First-principles data

We ran r2SCAN+D3(BJ) on thallium(I) oxide in R-3m, rhombohedral (+1.5% uniaxial strain along [11-20]) (remark: doubtful) and found that its average electron effective mass is 0.18 mₑ. When Cs1 Na2 O4 P1 in I-42m, tetragonal is calculated with TASK, the average electron effective mass is 0.49 mₑ. We ran PBEsol on sodium calcium arsenide (NaCaAs) in F-43m, cubic and found that its average electron effective mass is 0.18 mₑ. We ran LDA on cesium calcium phosphide (CsCaP) in P4/nmm, tetragonal and found that its average electron effective mass is 0.49 mₑ. When C6H4ClN3 in P-1 (at 1 GPa) is calculated with r2SCAN+rVV10, the average electron effective mass is 3.20 mₑ. When SrZrTeO6 in P312 is calculated with HSE06, the average electron effective mass is 0.56 mₑ. We ran r2SCAN on Al1 As6 B1 Ga4 in P3m1, trigonal (remark: doubtful: the gap is so narrow that the bands may be inverted) and found that its average electron effective mass is 0.09 mₑ. When acetonitrile in P21/c, monoclinic (at 3 GPa) is calculated with LDA, the average electron effective mass is 1.25 mₑ. We ran LDA on Ge1 O6 Ta1 Y1 in P312, trigonal and found that its average electron effective mass is 0.61 mₑ. We ran PBEsol on ordered Hg0.5Mg0.5Se in Cmc21, orthorhombic (on the lattice of CdMgSe2) and found that its average electron effective mass is 0.20 mₑ. When magnesium sodium tin selenide (MgNa2SnSe4) in I-4, tetragonal is calculated with MGGAC, the average electron effective mass is 0.39 mₑ. We ran LDA on Bi2CN2O2 in P-3m1 and found that its average electron effective mass is 0.65 mₑ. We ran r2SCAN on ordered In0.2Ga0.2Al0.6Sb in Cm, monoclinic (+1.6% biaxial strain in the (001) plane, other dimensions held) and found that its average electron effective mass is 0.06 mₑ. When Al2Ti2O7 in C2/m is calculated with mBJ, the average electron effective mass is 2.01 mₑ. When zircon-type lanthanum vanadate is calculated with SOGGA, the average electron effective mass is 1.18 mₑ. When C24H28N2O4 in C2/c (at 1 GPa) is calculated with optB88-vdW, the average electron effective mass is 1.62 mₑ. When ordered In0.4Ga0.6N in R3m, rhombohedral is calculated with r2SCAN, the average electron effective mass is 0.09 mₑ. When Ga2F3 in C2/m is calculated with PBEsol, the average electron effective mass is 0.68 mₑ. We ran mBEEF on Cl6 I1 Tl1 in R-3m, rhombohedral and found that its average electron effective mass is 0.74 mₑ. We ran HSE06 on thallium scandium fluoride (TlScF6) in R-3, rhombohedral (remark: doubtful: it relaxed to a cell whose proportions differ from the given one's by over 8%) and found that its average electron effective mass is 0.84 mₑ. When C22H14N2 in P21/c, monoclinic (at 2 GPa) is calculated with TASK (remark: doubtful: the result may have an error that comes from the set-up or the analysis), the average electron effective mass is 1.48 mₑ. We ran PBEsol on tetragonal zirconia and found that its average electron effective mass is 0.76 mₑ. We ran LDA on gallium scandium nitride (Ga5ScN6) in Pmm2, orthorhombic and found that its average electron effective mass is 0.23 mₑ. We ran r2SCAN+D3(BJ) on phosphorus trifluoride in Ama2, orthorhombic (+1.5% biaxial strain in the (100) plane) and found that its average electron effective mass is 2.03 mₑ.